{"formula": "amorphous oxide with a metal composition of In:Ga:Zn = 4:2:3", "case": "In atom (bonded to 6 O at 2.09 to 2.29 Å), defect-free, quenched sample 5", "xc": "r2SCAN with semicore states", "remark": "such values missed their lab check, which had only other elements; a learned potential made the glass; the sign means little, as η is near 1", "¹¹⁵In C_Q [MHz]": 197}
{"formula": "surface step AlH3I* + TiI3* → TiHI3* + AlH2I* on the aluminum-terminated (110) face of Al3Ti", "xc": "RPBE//rev-vdW-DF2", "remark": "this method puts whole depositions too far uphill", "reaction energy with each species adsorbed separately [eV]": -0.42}
{"formula": "pair of neutral Cr and Hf atoms in vacuum", "case": "lowest electronic state found, spin-unrestricted", "xc": "scalar-relativistic r2SCAN", "difference between the numbers of majority- and minority-spin electrons at 0.7 Å": 0.00, "difference between the numbers of majority- and minority-spin electrons at 0.8 Å": 0.00, "difference between the numbers of majority- and minority-spin electrons at 0.9 Å": 0.00, "difference between the numbers of majority- and minority-spin electrons at 1 Å": 0.00, "difference between the numbers of majority- and minority-spin electrons at 1.1 Å": 0.00, "difference between the numbers of majority- and minority-spin electrons at 1.2 Å": 0.00}
{"formula": "4H-SiC", "sg": "P63mc", "case": "interstitial H next to interstitial H, 4H polytype, charge -1, spin 1/2, about C1 symmetry, nucleus: C with 4 Si at 1.86 to 1.90 Å and 1 H at 2.00 Å, 2.0 Å from the atom with the most spin", "xc": "r2SCAN on HSE06 geometries", "remark": "this charge is never the stable one", "net unpaired spin inside the atomic Voronoi polyhedron [electrons]": 0.059}
{"formula": "cubic SiC (3C, F-43m) doped with 4.5×10²⁰ cm⁻³ Te (0.926% of the Si sites)", "case": "periodic array of neutral dopants, at the undoped r2SCAN lattice, no spin-orbit coupling", "xc": "r²SCAN", "remark": "not checked against measurements", "number of free electrons per dopant atom": 2}
{"formula": "gaseous BFI⁺", "case": "singlet, cation of: fluoroiodoboron", "xc": "ωB97X-D3(BJ)", "internuclear separation R(B–F) [angstrom]": 1.239, "internuclear separation R(B–I) [angstrom]": 1.961, "F–B–I angle [°]": 180}
{"formula": "Si(111), with one Cl on each top Si atom", "case": "etch step (*Si)2SiCl2 → the surface without it + SiCl2(g) (SiCl2 leaving; once the site has reacted with 1 HCl), 1.15 nm² cell", "xc": "RPBE//r2SCAN+rVV10", "remark": "r2SCAN+rVV10 missed its lab check on barriers; includes the strain of a crowded layer", "Ea [eV]": 1.36, "energy barrier of the back reaction from an intermediate [eV]": 0.43, "effective activation energy Ea,eff (largest uphill climb from any state to a later one, desorption included) [eV]": 1.36}
{"formula": "atomic Cl adsorbed on bare monoclinic HfO2(-111)", "case": "coverage 0.76 per nm²", "xc": "RPBE-D3//r2SCAN+rVV10", "remark": "not checked against measurements", "electronic adsorption energy ΔE_ads, exothermic negative [eV]": -1.31, "adsorption energy using one-half the total energy of free Cl2 as the zero [eV]": -0.01}
{"formula": "CN* → C* + N* on Ir(211)", "xc": "optB88-vdW//rev-vdW-DF2", "remark": "the same calculation in rev-vdW-DF2 missed its lab check", "forward barrier Ea,fwd, referenced to the adsorbed reactant [eV]": 1.16}
{"formula": "MoCl5 adsorbed on Si-terminated Mo3Si(110)", "xc": "rev-vdW-DF2", "adsorption-induced change in zero-point energy [eV]": 0.03, "Bader net charge Q_ads [e]": -1.54, "ΔΦ_ads at an area of 1.35 nm² per adsorbate [eV]": 0.91, "wavenumber of the stiffest harmonic adsorbate mode [cm^-1]": 333}
{"formula": "gas-phase reaction SnH3(NH2) → SnH2 + NH3", "xc": "ωB97M-V//PBE0-D3(BJ)", "remark": "not checked against measurements", "one-step enthalpic barrier at 298 K [kJ mol⁻¹]": 209.1, "single-step Gibbs free energy barrier at 298 K and 1 bar [kJ mol⁻¹]": 208, "single-step Gibbs free energy barrier at 500 K and 1 bar [kJ mol⁻¹]": 208, "single-step Gibbs free energy barrier at 700 K and 1 bar [kJ mol⁻¹]": 208}
{"formula": "Si2N2O", "sg": "Cmc21", "case": "Sn on Si's site, charge 0", "xc": "r²SCAN", "remark": "such values missed their lab check", "O 1s initial-state CLS (binding-energy scale, perfect-crystal reference) of one atom at a distance of 1.9 Å from the defect centre [eV]": -0.05, "initial-state contribution to the N 1s XPS binding-energy shift from the pristine crystal, averaged over 3 atoms 2.0 Å from the defect centre [eV]": 0.04, "initial-state contribution to the N 1s XPS binding-energy shift from the pristine crystal, averaged over 2 atoms 3.2 Å from the defect centre [eV]": 0.15, "O 1s initial-state CLS (binding-energy scale, perfect-crystal reference) of one atom at a distance of 3.3 Å from the defect centre [eV]": 0.09, "N 1s initial-state CLS (binding-energy scale, perfect-crystal reference) of one atom at a distance of 3.6 Å from the defect centre [eV]": 0.08, "N 1s initial-state CLS (binding-energy scale, perfect-crystal reference) of one atom at a distance of 4.5 Å from the defect centre [eV]": -0.09}
{"formula": "substitutional Hf–S vacancy complex, with Hf at the W site, in freestanding monolayer 2H-WS2", "xc": "rev-vdW-DF2", "ground-state charge for electron chemical potential at midgap [e]": -1}
{"formula": "clean RuAl(110) surface", "case": "Si atom (bonded to 2 H, and to 2 Ru and 2 Al of the surface) of intact adsorbed SiH3, coverage 1.00 per nm²", "xc": "r2SCAN on r2SCAN+rVV10 geometries", "remark": "partly dissociated, with a bond stretched by over 18%; at best metastable, as a reacted form is lower", "Q_Bader of Si (ground state) [e]": 1.35, "Q_Bader of Si (final state, incl. core-hole charge) [e]": 0.44, "Bader electrons gained by the adsorbate upon core-hole creation (overestimates the charge transfer)": 1.30}
{"formula": "reaction MoHCp2* → MoCp2* + H* on Mo/Si-terminated tetragonal MoSi2(110)", "xc": "harmonic transition-state theory on optB88-vdW//rev-vdW-DF2", "remark": "the same calculation in rev-vdW-DF2 missed its lab check on barriers", "log10 of the forward rate constant in s⁻¹ at 200 °C": 7.9, "log10 of the forward rate constant in s⁻¹ at 300 °C": 8.9, "log10 of the forward rate constant in s⁻¹ at 400 °C": 9.6, "common logarithm of the rate constant of the back reaction in s⁻¹ per site, at 300 °C and unit coverages": 8.9}
{"formula": "bcc Mo(110) / 7.2 C atoms per nm² / hcp Ru(0001) junction", "case": "listed from the bottom up, matched at 14:15 surface cells, strained by up to 1.4%, each crystal's close-packed rows turned from the last one's by 11°", "xc": "r²SCAN", "remark": "an idealized interface; a lower structure may exist", "net areal charge of the C from Bader (QTAIM) partitioning [e/nm²]": -10.9}